First-principles data

YC7 (space group C2/m, No. 12)
functional: r²SCAN+D4
net magnetic moment: 0.00 μB/atom